Formula & Space group & Case & Theory & Remark & Result \\
\hline
Ca3Au & Pnma & (100) surface, ending in 2 Ca over Au & DFT-r2SCAN & - & tensile surface stress averaged over directions 0.6 N/m \\
(21-34)-oriented BiLa$_{6}$O$_{12}$ surface & R-3 & terminated by 2 O over LaO & DFT-r2SCAN & - & outer atoms move out from slab middle (O) -0.11 Å \\
(001)-oriented Al$_{8}$NiSc$_{2}$ surface & P4/mmm & terminated by ScAl over 2 Al & DFT-r2SCAN & - & work function 3.57 eV \\
GaInBaF$_{6}$ & P3m1 & native fluorine interstitial (F$_{\mathrm{i}}$) & DFT-HSE06 & - & transition level above valence band (+1/-1) 2.09 eV; transition level below conduction band (+1/-1) 2.72 eV \\
FeTi2(PO4)3 & R-3c & (01-12) surface, ending in half a plane of Fe over O & DFT-r2SCAN & - & surface energy 0.69 J/m2 \\
cubic antiperovskite BiCa$_{3}$N & - & hydrogen interstitial defect (H$_{\mathrm{i}}$) & r2SCAN with HSE06 band edges & further charges may be stable & transition level above valence band (+1/-1) 1.00 eV; transition level below conduction band (+1/-1) 0.05 eV \\
FeSi-type OsSi & P213 & (100) surface, ending in Os over Si & DFT-r2SCAN & - & tensile surface stress averaged over directions 4.7 N/m \\
Ba2CaWN4 & Fddd & (101) surface, ending in Ba over Ca, from the bulk band edges & DFT-r2SCAN & - & electron affinity -0.22 eV \\
Ag$_{3}$K$_{3}$As$_{2}$ & R-3m & oxygen replacing arsenic (O$_{\mathrm{As}}$) & r2SCAN+rVV10 with HSE06 band edges & - & zero phonon line (hole capture at charge -1) 1.29 eV; relaxation energy (hole capture at charge -1) 0.26 eV; mean phonon energy (hole capture at charge -1) 23 meV; lower bound on the Huang Rhys factor (hole capture at charge -1) 11.3; classical barrier to nonradiative capture (hole capture at charge -1) 1.02 eV; emission peak if radiative (hole capture at charge -1) 1.03 eV \\
Ni$_{0.75}$Nb$_{2.25}$P & I-4 & statistically disordered mixed crystal & DFT-r2SCAN & - & volume 15.2 Å³/atom \\
AgIn$_{x}$Ga$_{1-x}$Te$_{2}$ (x = 0.1) & I-42d & statistically disordered mixed crystal & DFT-HSE06 & - & theoretical band gap 1.21 eV \\
YCrO$_{3}$ (yttrium chromite) & Pnma & (121) surface, terminated by O over 3 O, from the bulk band edges & r2SCAN+U & - & ionization energy 5.84 eV \\